Simulation summary

one-shot HSE06 on r2SCAN+rVV10 orbitals and geometries gives a free-standing (101) film of 8 cation layers cut from polar orthorhombic (Pca21) HfO2 (polar axis c, with 1 × (O replaced by 2 F) on each face per 36 Å² cell) (remark: not checked against measurements) a polymorph energy of the bulk from which the slab was cut, measured from the monoclinic (P21/c) bulk of 71.9 meV per cation.